Simulation summary

| Compound | Symmetry | Functional | Formation energy [eV per atom] |
|---|---|---|---|
| Ga2AlPAs2 | I-4m2, #119 | r2SCAN | -0.53 |